First-principles data

[WC] HfSeTe, ultrathin sheet, +6% biaxial strain in its plane (remark: doubtful): conduction band minimum below the vacuum level = 4.63 eV
[r²SCAN] PtTe2, sheet: conduction band minimum below the vacuum level = 4.09 eV
[PBE] WMoS4, ultrathin sheet: conduction band minimum below the vacuum level = 4.14 eV
[revPBE] HAlO2, ultrathin sheet: conduction band minimum below the vacuum level = 1.07 eV
[PBEsol] tin disulfide, ultrathin sheet, +1.5% biaxial strain in its plane: conduction band minimum below the vacuum level = 5.28 eV
[HSE06@PBE] WMoSe4, ultrathin sheet: conduction band minimum below the vacuum level = 3.25 eV
[r²SCAN+D3(BJ)] InGa5Te6, ultrathin sheet, -1.2% biaxial strain in its plane: conduction band minimum below the vacuum level = 3.44 eV
[RPBE] BiSbSe2Te, sheet, +4% uniaxial strain along a shortest lattice vector, other dimensions held: conduction band minimum below the vacuum level = 4.61 eV
[WC] GeSb2Te4, sheet (remark: doubtful): conduction band minimum below the vacuum level = 4.37 eV
[AM05] lead(II) oxide, ultrathin sheet, -0.5% biaxial strain in its plane: conduction band minimum below the vacuum level = 1.60 eV
[HSE03] SnGePCl, ultrathin sheet, +0.75% biaxial strain in its plane: conduction band minimum below the vacuum level = 4.27 eV
[PBEsol] SnSiS2Se2, ultrathin sheet (remark: doubtful): conduction band minimum below the vacuum level = 5.57 eV
[HSE06@PBE] hafnia, ultrathin sheet: conduction band minimum below the vacuum level = 2.39 eV
[PBE] germanium selenide, ultrathin sheet: conduction band minimum below the vacuum level = 3.52 eV
[LDA] germanium monosulfide, ultrathin sheet: conduction band minimum below the vacuum level = 3.54 eV
[PBEsol] carbon, ultrathin sheet, +1.5% uniaxial strain in its plane, at right angles to a shortest lattice vector: conduction band minimum below the vacuum level = 4.36 eV
[PBE] CoNiBr4, ultrathin sheet, +0.75% biaxial strain in its plane: conduction band minimum below the vacuum level = 5.61 eV
[HSE06@PBE] boron antimonide, ultrathin sheet, -1% biaxial strain in its plane: conduction band minimum below the vacuum level = 4.02 eV
[r²SCAN] SnS, sheet, on the lattice of SnSe: conduction band minimum below the vacuum level = 3.19 eV
[r²SCAN+rVV10] zirconium disulfide, ultrathin sheet, +4% uniaxial strain along a shortest lattice vector: conduction band minimum below the vacuum level = 5.19 eV
[HSE06] cobalt(II) chloride, ultrathin sheet: conduction band minimum below the vacuum level = 3.90 eV
[r²SCAN] molybdenum ditelluride, ultrathin sheet, -1% biaxial strain in its plane: conduction band minimum below the vacuum level = 3.81 eV
[PBE] Sb2SeTe2, sheet, +1% biaxial strain in its plane (remark: doubtful): conduction band minimum below the vacuum level = 4.92 eV
[PBEsol] SnSSe, ultrathin sheet, +3% biaxial strain in its plane: conduction band minimum below the vacuum level = 5.46 eV
[HSE06@PBE] In2Ga2Se3Te, ultrathin sheet (remark: doubtful): conduction band minimum below the vacuum level = 3.79 eV
[r²SCAN] MoS2, sheet: conduction band minimum below the vacuum level = 4.45 eV
[PBEsol] SnSb2Te4, ultrathin sheet: conduction band minimum below the vacuum level = 4.30 eV
[PBEsol] TeMoO6, sheet (remark: doubtful): conduction band minimum below the vacuum level = 7.98 eV
[PBE0@PBE] HfSn3Se6S2, ultrathin sheet, +1.5% biaxial strain in its plane: conduction band minimum below the vacuum level = 5.38 eV
[PBEsol+D3(BJ)] germanium phosphide, ultrathin sheet: conduction band minimum below the vacuum level = 4.07 eV
[r²SCAN+rVV10] Ge2SeTe, ultrathin sheet: conduction band minimum below the vacuum level = 3.61 eV
[r²SCAN] Hf4PtS8TeSe, ultrathin sheet, +0.75% biaxial strain in its plane (remark: doubtful: the k-points may have missed a band edge, or a crossing of bands): conduction band minimum below the vacuum level = 5.02 eV